Computed values

compound & case & functional & remark & C_Q(¹⁷O) [MHz] \\
\hline
a-InGaZnO$_4$ (low density, 4.75 g/cc) & O atom (bonded to 2 In and 1 Ga; 2.83 Å from the defect) at an O vacancy holding one H (charge +1; as H on metal; the missing O was bonded to 2 Ga and 1 Zn; nearest metals Ga at 1.7 Å, Ga at 1.9 Å, Zn at 2.3 Å, Ga at 3.6 Å and In at 3.8 Å) & LAK on r2SCAN geometries & such values missed their lab check; a learned potential made the glass & 4.85 \\